HfZrSn2S8 [C2/m], -2.4% biaxial strain in the (001) plane | DFT-PBEsol | volume per atom: 22.1 A^3/atom
SrMoF6 [Fm-3m] | WC | volume per atom: 20.6 A^3/atom
Ni3 Pb4 Pt2 [P3m1], at p = 6 GPa | HSEsol | volume per atom: 17.5 A^3/atom
YLu2Sc3Pd6 [Immm] | DFT-PBEsol | volume per atom: 18.7 A^3/atom